Calculated properties

At the DFT (r2SCAN) level, TiRuRh2 (space group P4/mmm) shows a basal-plane resistivity due to electron-phonon scattering at 300 K of 18.87 uOhm cm, a c-axis resistivity due to electron-phonon scattering at 300 K of 15.63 uOhm cm, an electron-phonon coupling constant λ of 0.712 and an electron mean free path at 300 K of 4.275 nm.
According to LDA+SOC, Zr<sub>3</sub>Mo (space group Imma) has a near-Fermi-level density of states (DOS, window half-width ≈ 0.4 eV) of 1.291 states/eV per atom.
At the PET-OMat-S (machine-learned potential) level, MgCd<sub>2</sub>HgS<sub>4</sub> (space group I-42m) (+0.5% biaxial strain in the (001) plane) shows an E<sub>strained</sub> − E<sub>unstrained</sub> of 0.193 meV/atom and a mean in-plane stress σ<sub>∥</sub> (positive = tensile) of 0.241 GPa.
At the DFT-LDA level, Mo<sub>3</sub>SSe<sub>4</sub>Te (space group Cm) (-3.6% biaxial strain in the (100) plane, other dimensions held) shows a theoretical E<sub>gap</sub> of 0.66 eV.
According to optB86b-vdW, Mn2GeSe4 (space group Cmmm) (remark: not the ground state; doubtful: it includes the strain energy of another functional's geometry) has a formation energy per atom of -0.26 eV atom⁻¹.
According to DFT (r2SCAN), TiIr<sub>7</sub> (space group Fm-3m) (-2% biaxial strain in the (001) plane) has a near-Fermi-level density of states (DOS, window half-width ≈ 0.2 eV) of 0.563 states/eV per atom, an E<sub>strained</sub> − E<sub>unstrained</sub> of 23.83 meV/atom and a mean in-plane stress σ<sub>∥</sub> (positive = tensile) of -13.93 GPa.
According to optB88-vdW, Pt2Ni2GeSi (space group P4mm) has a near-Fermi-level density of states (DOS, window half-width ≈ 0.4 eV) of 0.206 states/eV per atom.
According to PET-OMat-S (machine-learned potential), Ti<sub>3</sub>MnFe<sub>2</sub> (space group P4/mmm) has a formation energy per atom of -0.39 eV atom⁻¹.
According to DFT (r2SCAN), Sn2SiC (space group P3m1) (+2% uniaxial strain along [0001], other dimensions held) has a near-Fermi-level density of states (DOS, window half-width ≈ 0.2 eV) of 0.167 states/eV per atom.
At the BEEF-vdW level, CoNi3S4 (space group P-43m) shows a formation energy per atom of -0.37 eV atom⁻¹.
At the HSE06+D3(BJ) level, ordered GaSe<sub>0.75</sub>S<sub>0.25</sub> (space group P6<sub>3</sub>mc) (+2.4% biaxial strain in the (0001) plane, other dimensions held) shows a softest optical mode frequency at q = 0 (negative if unstable) of 13.74 cm⁻¹.
According to DFT-LDA, Sr<sub>2</sub>MgAlIn<sub>2</sub> (space group Cm) (remark: doubtful: it includes the strain energy of another functional's geometry) has an alloy formation enthalpy from the Cm parent compounds Sr<sub>2</sub>MgIn<sub>3</sub> and Sr<sub>2</sub>MgAl<sub>3</sub> of -8.468 meV/atom.
According to DFT (r2SCAN), TiFeIrIn (space group F-43m) has a V/N of 14.7 Å³ per atom.
At the hybrid DFT (HSE06) level, Pb<sub>6</sub>S<sub>5</sub>Te (space group C2/m) shows a theoretical minimum vertical band gap of 0.880 eV.
According to DFT (PBEsol), strontium metasilicate (space group Pm-3m) (+3% uniaxial strain along [110], other dimensions held) has a theoretical E<sub>gap</sub> of 2.50 eV.
At the DD-r2SCANH+SOC level, Sn<sub>6</sub>SiO<sub>8</sub> (space group F-43m) (+3.38% shear strain between [110] and [001]) shows a theoretical E<sub>gap</sub> of 2.96 eV.
At the PET-OMat-S (machine-learned potential) level, BeZn<sub>4</sub>S<sub>3</sub>Te<sub>2</sub> (space group R3m) (-1% biaxial strain in the (10-10) plane) shows an E<sub>strained</sub> − E<sub>unstrained</sub> of 1.513 meV/atom and a mean in-plane stress σ<sub>∥</sub> (positive = tensile) of -1.061 GPa.
At the DFT (r2SCAN) level, CaAl<sub>2</sub>Ga<sub>2</sub>O<sub>7</sub> (space group P-1) shows a formation energy per atom of -2.81 eV atom⁻¹.
At the DFT (PBEsol) level, TiSn<sub>3</sub>C<sub>4</sub> (space group R3m) shows a bulk elastic modulus of 144 GPa.
At the DFT (r2SCAN) level, Ga<sub>3</sub>PAs<sub>2</sub> (space group I-4m2) (-1.2% biaxial strain in the (001) plane) shows a V/N of 21.6 Å³ per atom.
At the DFT-LDA level, α-elemental tin (space group Fd-3m) (-0.5% biaxial strain in the (110) plane) shows a near-Fermi-level density of states (DOS, window half-width ≈ 0.2 eV) of 0.052 states/eV per atom, an E<sub>strained</sub> − E<sub>unstrained</sub> of 0.422 meV/atom and a mean in-plane stress σ<sub>∥</sub> (positive = tensile) of -0.425 GPa.
According to DFT (PBEsol), CsK4H5 (space group C2/m) has an average high-frequency dielectric constant of 2.976 and a directionally averaged long-wavelength refractive index of 1.725.
At the evGW@r2SCAN level, Ca<sub>6</sub>Se<sub>3</sub>O<sub>2</sub> (space group C2/m) (-0.5% biaxial strain in the (001) plane) shows a theoretical minimum vertical band gap of 2.009 eV.
According to PET-OMat-S+D3(BJ) (machine-learned potential), YScIn<sub>2</sub>N<sub>4</sub> (space group P2/m) (remark: without LO-TO splitting) has an ω<sub>max</sub>(Γ) of 592 cm⁻¹.
At the rMS-RPBEl level, Sc2S (space group P63/mmc) shows a near-Fermi-level density of states (DOS, window half-width ≈ 0.2 eV) of 1.637 states/eV per atom.
According to RPA@r2SCAN, CoPtSi<sub>4</sub> (space group P4/mmm) (remark: doubtful: the cell and its end members may not have kept one structure) has an alloy formation enthalpy from the Fm-3m parent compounds CoSi<sub>2</sub> and PtSi<sub>2</sub> of -19.02 meV/atom.
At the PBEsol+DMFT level, TiZrGe (space group Ima2) shows a largest persistent d-electron local moment in the paramagnet of 0.119 μ_B and a maximum equal-time d-shell moment of 1.638 μ_B.
According to DFT-LDA, Ti<sub>3</sub>Cu<sub>4</sub> (space group I4/mmm) (+2% biaxial strain in the (001) plane) has a net spin moment of 0.02 μB per atom.
At the MACE-MPA-0 (machine-learned potential) level, AgInRuH<sub>6</sub> (space group P312) (remark: without LO-TO splitting) shows an ω<sub>max</sub>(Γ) of 1766 cm⁻¹.
At the hybrid DFT (HSE06) level, barium hexafluoridoplatinate(IV) (space group R-3m) shows a theoretical E<sub>gap</sub> of 4.76 eV.
At the DFT (PBEsol) level, Si<sub>2</sub>Ge<sub>3</sub>C (space group Imm2) (+0.5% biaxial strain in the (001) plane) shows a theoretical E<sub>gap</sub> of 0.00 eV.
According to DFT (r2SCAN), CuNbGe (space group I4/mmm) has a formation energy per atom of -0.33 eV atom⁻¹.